DFT results

DFT (PBEsol) run on LaNaTe2 (space group P-3m1, no. 164) (remark: without LO-TO splitting) finished: maximum zone-center phonon frequency (no LO-TO splitting) = 178 cm⁻¹